formula	symmetry	theory	result
BaAgF5	#15	r2SCAN shifted to the HSE06 gap	theoretical E_onset − Eg 1.06 eV; lowest photon energy with direct absorption coefficient α_dir ≥ 10 μm⁻¹ 3.21 eV; linear absorption coefficient (direct transitions, 589 nm) 0.11 per μm; η_max of an ideal 0.5 μm thick solar cell (direct transitions only) 5.2 %
Rb2Y2PaS6	#12	r2SCAN+rVV10	volume 29.6 Å^3/atom